Calculated properties

PdAg5 intermetallic (space group Cmmm), Au-on-Pd substitution, substitution level 1/6 | HSE12s (remark: doubtful) | electronic density of states near the Fermi level (within about 0.4 eV): 0.234 states/eV per atom
MgScCu2 intermetallic (space group Fm-3m) | vdW-DF2 | electronic density of states near the Fermi level (within about 0.4 eV): 0.668 states/eV per atom
TiNbMo2 intermetallic (space group P4/mmm), Ag-on-Mo substitution, substitution level 1/16 | AM05 | electronic density of states near the Fermi level (within about 0.4 eV): 1.078 states/eV per atom
NbMo15 (space group Pm-3m), neutral Nb-on-Mo antisite (site 4 of 4), 32-atom cell | DFT-PBEsol | electronic density of states near the Fermi level (within about 0.4 eV): 0.577 states/eV per atom